Crystal; Symmetry; Case; Method; Remark; Result
cubic Al3Cr2(001) slab; P4132; 6.5 Å film; PBEsol+DMFT; -; "maximum long-time d-shell magnetic moment in the paramagnetic phase 1.889 μ_B; largest instantaneous d-shell magnetic moment 2.707 μ_B"
rhombohedral C2Hf2N3Ti3; R-3m; W on the Hf site, 1 in 8; HSE06; -; substitution energy E_sub 2.83 eV
trigonal F6HfRb2(11-20) slab; P-3m1; 9.1 Å film; HSE06; -; ionization potential 9.72 eV
Pt4Zn2InGa; Amm2; -; r2SCAN; doubtful: the cell and its end members may not have kept one structure; Pt4Zn3Ga–Pt4In3Ga mixing energy (I4/mmm endmembers as reference) 27.44 meV per atom
hexagonal CuSr; P63/mmc; Pd on the Cu site (site 2 of 2), 1 in 16; r2SCAN; -; substitution energy E_sub -1.09 eV
3R-InSe; -; free-standing 2D crystal, 1 layer; r²SCAN+rVV10; -; ionization potential 6.21 eV
Ca5Mg; P4/mmm; (110) surface, 5.6 Å film; HSE06; -; work function 2.72 eV
YNi3AlB; P6/mmm; -; r2SCAN; -; electronic density of states near the Fermi level (within about 0.4 eV) 0.542 states/eV per atom